{"formula": "Ge1 Pt1 Ru1 Si1", "sg": "No. 31", "xc": "DFT-LDA", "formation energy [eV per atom]": -0.51}
{"formula": "Ga2 In4 N1 Sb5", "sg": "No. 156", "xc": "DFT (PBEsol)", "formation energy [eV per atom]": 0.09}
{"formula": "Pt3 Se4 Te2", "sg": "No. 156", "xc": "DFT-LDA", "formation energy [eV per atom]": -0.38}
{"formula": "Cd1 Mg5 O6", "sg": "No. 8", "xc": "DFT-LDA", "formation energy [eV per atom]": -2.65}